Calculated properties

Crystal, Space group, Functional, Result
TlVCl3, Pm-3m, r2SCAN+U, computed VBM–CBM gap 2.90 eV
MnSbO3(OH), P21, DFT-r2SCAN, density 5.57 g cm⁻³; E_hull (compound itself excluded from the hull) 46 meV/atom; E_coh 4.35 eV atom⁻¹
VLi2Br2Cl2, "Cmmm, #65", DFT-r2SCAN, B_0 26 GPa
Na3Fe2SbO6, C2/m, r2SCAN+U, enthalpy of formation -1.79 eV atom⁻¹
Mo2TcO8, C2/m, DFT-HSE06, computed VBM–CBM gap 2.39 eV
GePO5H, "Cc, #9", r2SCAN+D4, density 3.92 g cm⁻³; E_hull (compound itself excluded from the hull) -22 meV/atom
BaPtSc2S6, P-1, DFT-HSE06, computed direct band gap 2.42 eV
MgTiNi4, F-43m, DFT-r2SCAN, magnetic moment 0.00 Bohr magnetons per atom
SnV4TaC3, "Pmn2_1, #31", DFT-PBE, density 8.15 g cm⁻³; E_hull (compound itself excluded from the hull) 52 meV/atom; E_coh 6.70 eV atom⁻¹; electronic density of states at the Fermi level N(E_F) 0.60 per eV per atom
Cd4OF6, "P4_2/nmc, #137", DD-r2SCANH with spin-orbit coupling, DD-r²SCANH E_g(min. direct) − E_g(fundamental) 0.00 eV
ZrBrCl, "Pnma, #62", r2SCAN+rVV10, density 4.75 g cm⁻³; E_hull (compound itself excluded from the hull) 17 meV/atom; E_coh 4.68 eV atom⁻¹
Fe4Co5Ge3O16, "C2, #5", DFT-r2SCAN, density 5.67 g cm⁻³; E_coh 5.04 eV atom⁻¹
RuMnRe3, "C2/m, #12", DFT-r2SCAN, "maximum local moment m_max 3.34 μ_B; saturation magnetic polarisation J_s 0.00 T; absolute value of the spin polarization at E_F 0.0 %; lowest energy among non-FM spin configurations, referenced to FM -167.9 meV per magnetic atom"
dirubidium tungstate, "C2/m, #12", DFT-PBE, enthalpy of formation -2.21 eV atom⁻¹
NiFeTi2Sb2, "R3m, #160", DFT-r2SCAN, average volume per atom 17.0 Å³/atom
Rb2KScB2O6, "P-3m1, #164", DFT-r2SCAN, magnetic moment 0.00 Bohr magnetons per atom
RuAuLa2O6, "Pnnm, #58", DFT-r2SCAN, density 7.35 g cm⁻³; E_hull (compound itself excluded from the hull) 137 meV/atom; E_coh 5.68 eV atom⁻¹
HgPd2Te, "Fm-3m, #225", r2SCAN+rVV10, shear modulus of elasticity 12 GPa; Young modulus 34 GPa
InRuZrMg, "F-43m, #216", DFT-r2SCAN, enthalpy of formation -0.26 eV atom⁻¹
ReFeN2, "P-6m2, #187", DFT-r2SCAN, average volume per atom 11.0 Å³/atom
sodium tin trifluoride, "R-3, #148", DFT-r2SCAN, density 3.43 g cm⁻³; E_hull (compound itself excluded from the hull) 27 meV/atom; E_coh 4.03 eV atom⁻¹
VNaN2, "Cmce, #64", DFT-r2SCAN, average volume per atom 14.5 Å³/atom
PbCuLa, "P6_3/mmc, #194", DFT-r2SCAN, enthalpy of formation -0.53 eV atom⁻¹
scheelite LuNbO4, I41/a, r2SCAN+rVV10, enthalpy of formation -3.48 eV atom⁻¹